r2SCAN gives KSrV2O5F in P4/mmm a K0 of 160 GPa.
r2SCAN+rVV10 gives GdIBr in R3m a cell volume per atom of 33.1 Å³/atom.
r2SCAN+U gives HTB-FeF3 a stabilization energy of the most stable spin configuration found, collinear or not, relative to the trial's own configuration of 7.5 meV per magnetic atom, an energy gain of noncollinear order at fixed geometry of 7.8 meV per magnetic atom, an angle between moments on the nearest non-collinearly aligned neighbours of 118 °, a stabilisation energy of non-collinear magnetic order with respect to the lowest-energy collinear order of 7.5 meV per magnetic atom, an energy lowering from the most stable planar or collinear to a non-coplanar spin structure of 0.0 meV per magnetic atom and an EFM − E_min (minimum over collinear and non-collinear orders) of 116 meV per magnetic atom.
r2SCAN predicts that ZrB3 in P-31m has a net spin moment of 0.00 μB per atom.
r2SCAN+rVV10 predicts that ScInHfS5 in C2/c has a net spin moment of 0.00 μB per atom.
r2SCAN predicts that Mg3FeInN4 in P21/c has a calculated minimum direct energy gap of 1.63 eV.
r2SCAN+rVV10 gives rock-salt SnSb in Fm-3m a K0 of 61 GPa.
PBEsol gives TiTa7Fe4Ir6Sn8 in P-4m2 a highest magnetic moment on any atom of 0.86 μ_B, a saturation magnetisation μ_0M_s of 0.00 T, a magnitude of the spin polarization at the Fermi level of 0.00 % and a FM stabilisation energy against the most favourable competing order of -16 meV per magnetic atom.
As measured, ZrO2 (monoclinic, P21/c) has a mean surface energy of 2.9 J/m² (surface enthalpy, hydrated surface, averaged over facets, calorimetry on nanoparticles). r2SCAN gives rutile-type ZrO2(1 0 0) surface a surface energy σ of 1.33 J/m².
r2SCAN gives CaMnHf2Se6 in I41/amd a ΔHf of -1.52 eV per atom.
r2SCAN predicts that Nb2MoO6 in P-421m has a highest magnetic moment on any atom of 0.99 μ_B, a saturation magnetisation μ_0M_s of 0.00 T and a FM stabilisation energy against the most favourable competing order of -39 meV per magnetic atom.
r2SCAN gives Al6WO12(0001) surface in R-3 a surface energy σ of 1.08 J/m².
r2SCAN gives Fe6BeSi(20-21) surface in P-6m2 a surface energy σ of 2.16 J/m².
r2SCAN gives FeCoAl3 in P4mm (remark: the magnetic order is undecided) a highest magnetic moment on any atom of 1.94 μ_B, a saturation magnetisation μ_0M_s of 0.02 T, a magnitude of the spin polarization at the Fermi level of 61 % and a FM stabilisation energy against the most favourable competing order of -30.2 meV per magnetic atom.
In experiments on MgSiO3 (phase not stated), the formation enthalpy is -369.89 kcal/mol (298.15 K). r2SCAN predicts that high-temperature clinoenstatite (MgSiO3) has a ΔHf of -3.06 eV per atom.
r2SCAN gives Sr3TaO5 in P4/mmm a cell volume per atom of 16.4 Å³/atom.